Computed values

When ordered SrSe0.25Te0.25S0.5 (space group #65) is calculated with LDA+SOC, the longitudinal speed of sound in a polycrystal is 4.516 km/s, the transverse speed of sound in a polycrystal is 2.636 km/s and the elastic Debye temperature is 284.1 K.
When ZrTaB4 (space group #71) is calculated with DFT-PBEsol, the longitudinal speed of sound in a polycrystal is 8.060 km/s, the transverse speed of sound in a polycrystal is 5.055 km/s and the elastic Debye temperature is 782.7 K.
When Mg3HfZr2Ni6 (space group #71) is calculated with DFT-PBEsol, the longitudinal speed of sound in a polycrystal is 5.313 km/s, the transverse speed of sound in a polycrystal is 2.770 km/s and the elastic Debye temperature is 377.2 K.
We ran PET-OMAD-S (machine-learned potential) on MoRhCu4 (space group #216) and found that its longitudinal speed of sound in a polycrystal is 5.560 km/s, its transverse speed of sound in a polycrystal is 2.810 km/s and its elastic Debye temperature is 407.7 K.